formula, space group, functional, DMC atomization energy per atom [eV/atom]
Rb6BaI8, Fm-3m, diffusion Monte Carlo on cohesion (with LDA's fixed nodes), 2.99